First-principles data

At the transition-state theory on r2SCAN+rVV10 (no better than guessing on published processes) level, the initial uptake of (1-ethyl-1,4-cyclohexadiene)(ethylbenzene)ruthenium with no inhibitor on a-MoO$_{3}$ (4.1 OH/nm², model of Mo native oxide) vs. a-SiO$_{2}$ (4.1 OH/nm²) (precursor at 10 Pa) (remark: this method missed its lab check on sticking probabilities; first steps on ideal surfaces, not a film's selectivity; one patch of a glass that a learned potential made; the limits are for a further step that takes 1 s or no time; the reference surface relaxed to a lower form; the slab has a lower form; this approach missed its lab check on selectivity; uptake on SiO2 is rough; uptake on oxidised Mo may be too high) shows a lower limit of log10 of the uptake rate on oxidised Mo over that on SiO$_{2}$ at 150 °C of 0.0, a lower limit of log10 of the uptake rate on oxidised Mo over that on SiO$_{2}$ at 250 °C of 0.2, a lower limit of log10 of the uptake rate on oxidised Mo over that on SiO$_{2}$ at 350 °C of 0.9, an upper limit of log10 of the uptake rate on oxidized Mo over that on SiO$_{2}$ at 150 °C of 4.4, an upper limit of log10 of the uptake rate on oxidized Mo over that on SiO$_{2}$ at 250 °C of 7.4 and an upper limit of log10 of the uptake rate on oxidized Mo over that on SiO$_{2}$ at 350 °C of 8.5.